DFT results

Ba3Lu2O5Te [P4/mmm] by HSE → calculated min. direct gap 3.00 eV
Sr(SCN)2 [C2/m] by r²SCAN+rVV10 → net magnetic moment μ 0.00 μB per atom
Ca2Pd3Be [R-3m] by r²SCAN → net magnetic moment μ 0.00 μB per atom
CaScPd2 [P4/mmm] by r²SCAN → theoretical density 6.27 g/cc, ΔE vs. competing phases -7 meV per atom, cohesive energy (E_coh) 4.39 eV atom⁻¹, electronic DOS g(EF) 0.53 per eV per atom
Na5(CN2)2(N3) [I4/mmm] by DD-r²SCANH → calculated bandgap energy 5.88 eV
Cs3Sn2Sb2Br [I4cm] by r²SCAN+rVV10 → Raman scattering efficiency of the strongest peak above 50 cm⁻¹ 18991.4 10⁻⁹ per cm and steradian, total Raman efficiency S_tot for shifts above 50 cm⁻¹ without LO lines 48288.6 10⁻⁹ per cm and steradian, fraction of the total integrated Raman intensity in the strongest peak 39 %, highest Γ-point phonon frequency without LO–TO splitting 215 cm-1
K2AcNb2O7 [I4/mmm] by r²SCAN → formation energy -2.95 eV atom⁻¹
YZrF7 [P21/m] by HSE → calculated bandgap energy 8.35 eV
Ir2GaGe [Fm-3m], wavelength: 800, thickness: 10 by GGA-PBEsol → smallest principal plasma frequency ħω_p 6.04 eV, reflectance at 800 nm 62 %, plasmonic figure of merit −ε′/ε″ at 800 nm 0.36, CIE L* 76, CIELAB red–green component 3, b* -1
SrCdC4 [Fmmm] by r²SCAN → theoretical density 4.22 g/cc, ΔE vs. competing phases -18 meV per atom, cohesive energy (E_coh) 5.71 eV atom⁻¹, electronic DOS g(EF) 0.39 per eV per atom
KTlBi2S4 [Imma] by r²SCAN+rVV10 → formation energy -0.71 eV atom⁻¹
Rb2HfI4Br2 [I4/mmm] by r²SCAN → volume per atom 41.0 Å3/atom
LuScS3 [R3c] by DD-r²SCANH with spin-orbit coupling → calculated bandgap energy 3.20 eV
Ag2Cu2Ga6O9 [P21/m], wavelength: 808, thickness: 10 by r²SCAN, for the best-conducting or the mean polarisation → lowest plasmon energy (best-conducting or mean polarization) 2.16 eV
LiAlF4 (lithium aluminum tetrafluoride) [P21/c] by r²SCAN → high-frequency dielectric constant 1.98
Tl2SrO2 [P-3m1] by r²SCAN → theoretical density 8.23 g/cc, ΔE vs. competing phases -32 meV per atom, cohesive energy (E_coh) 3.95 eV atom⁻¹